DFT results

Calculations on the gas-phase ion-pair formation e⁻ + MgBr → Mg⁺ + Br⁻ + e⁻ with B2GP-PLYP-D3(BJ)//ωB97X-D3(BJ) (remark: not checked against measurements) yield a thermochemical threshold energy at 0 K of 6.97 eV. With DFT-r2SCAN, we obtain for a-AlSnZnO_x (Al:Sn:Zn = 1:2:4) (remark: a learned potential made the glass; not checked against measurements) a mean electron effective mass of 0.271 m_e, an electronic dielectric constant of 3.89 and a density of 5.56 g/cm³. Calculations on an O atom (bonded to 2 In and 1 Zn; 2.84 Å from the defect) at an O vacancy (charge +2; the missing O was bonded to 2 In and 2 Zn; nearest metals In at 2.0 Å, Zn at 2.3 Å, Zn at 2.3 Å, In at 3.0 Å and Zn at 3.4 Å) in a-In–Ga–Zn–O with cation ratio In:Ga:Zn = 3:1:1 with DFT-r2SCAN (remark: such values missed their lab check; a learned potential made the glass; includes a lasting rearrangement of the glass) yield a quadrupole coupling C_Q of ¹⁷O of 4.13 MHz and a field-gradient asymmetry η of 0.37. With r2SCAN with spin–orbit coupling, we obtain for cubic strontium disilicide (P4332, No. 212) (relaxed using the r2SCAN functional) (remark: its Fermi surface is small, so slight doping could change this greatly; it has a gap, or nearly one, in some functional, so may be no metal) a product ρλ of resistivity and mean free path (constant mean free path) of 275 ×10⁻¹⁶ Ω m². With PBEsol ΔSCF on r2SCAN+rVV10 geometries, we obtain for an N atom (in H3N2; bonded to H and N, and to 2 Rh of the surface) of the adsorbed product of the step N2H4 → NHNH2* + H* (N2H4 dissociates at a bond to H) on adsorbate-free Rh (111) facet (θ = 1.01 nm⁻²) (remark: the product may have lower forms) a core-level N 1s binding energy (from the Fermi level, calibrated to one measured line) of 399.45 eV. Calculations on the gas-phase dissociation GeH3(NHMe) → GeH2(NHMe) + H with CCSD(T)//ωB97X-D3(BJ) (remark: not checked against measurements) yield a bond dissociation energy at 0 K of 3.45 eV. With r2SCAN+rVV10, we obtain for Cu substituting for S in free-standing monolayer 2H-WS2 (remark: not checked against measurements) a formation energy when neutral (from fcc Cu and α-S) of 4.13 eV. Calculations on cubic YRh3C (Pm-3m, No. 221) (relaxed using the r2SCAN functional) with r2SCAN with spin–orbit coupling yield a mean Fermi velocity of 5.54 ×10⁵ m/s. With r2SCAN-D4//ωB97X-D3(BJ), we obtain for the gas-phase dissociative electron attachment e⁻ + WOCl4(C2H4) → WOCl3(C2H4)⁻ + Cl (remark: not checked against measurements) a thermochemical threshold energy at 0 K of -0.40 eV. Calculations on a surface O atom (bonded to 5 Al; 2.2 Å below the adsorbate-free surface's top heavy atom; one of 3 alike) beside reacted Cl2 (split into Cl (on O) and Cl (on Al)) on bare (0001) surface of α-Al2O3 (θ = 0.73 nm⁻²) with HSE06 ΔSCF on r2SCAN+rVV10 geometries (remark: its lab check passed, but had no case like this; other products may be lower) yield a core-level O 1s binding energy (from the vacuum level of the adsorbate-free surface, calibrated to one measured line) of 535.67 eV and a core-level O 1s binding-energy shift (relative to the substrate's own line) of 0.44 eV. With DFT (LDA), we obtain for anatase TiO2 with 4 Sc for Ti and 4 Ta for Ti in 8 formula units (lowest arrangement found, stress-free, space group P2/c, the ideal anatase cell's axes a ≤ b, single domain at 0 K and fixed strain) (remark: the same calculation in r2SCAN+rVV10 missed its lab check) a permittivity between fields of ±1 MV/cm (along b) of 15.6, a polarization induced by 1 MV/cm (along b) of 1.29 μC/cm² and an energy density stored at 1 MV/cm (along b) of 0.64 J/cm³. With r2SCAN+rVV10, we obtain for Hf(NEt2)4 adsorbed on hydroxylated monoclinic HfO2(-111), with 2.3 terminal OH and 2.3 bridging OH per nm² (coverage 0.57 per nm², reacted: HfC16H41N4 (with H from the surface, on O)) (remark: not checked against measurements; other products may be lower) a reactive adsorption energy from the gas (negative if exothermic) of -2.30 eV. Calculations on the gas-phase ligand exchange RhCp(CO)2 + Al(CH3)3 → Rh(CH3)(CO)2 + Al(CH3)2Cp with ωB97X-D3(BJ) yield a reaction entropy at 298 K and 1 bar of 22.0 J/(mol K) and a zero-point contribution to the reaction enthalpy of -1.2 kJ/mol. With ωB97M-V//r2SCAN+rVV10, we obtain for the reaction Hf(CH3)* + F* + Al(CH3)3(g) → Hf(CH3)2* + AlF(CH3)2(g) at a top Hf atom (originally bonded to 6 F) on HfOF2 in amorphous form (A = 1.39 nm² per surface cell) (remark: not checked against measurements; one site of one small amorphous model) a reaction energy of the ligand's uptake of 0.40 eV. Calculations on the reaction O2* → 2 O* on Ru(0001) precovered with 2.0 tmm per nm² (1.02 nm² cell, tmm: trimethylenemethane) with RPBE//rev-vdW-DF2 (remark: no saddle, as the path falls straight to the products; the top lies below the separated reactants or products) yield an energy of the proposed path's top above the separately adsorbed products of 3.31 eV. Calculations on dissolved Mn in Ti (P63/mmc) with PBEsol on r2SCAN geometries (remark: the same calculation in r2SCAN missed its lab check) yield an equilibrium activation energy of diffusion as an interstitial, from its most stable site of 0.87 eV.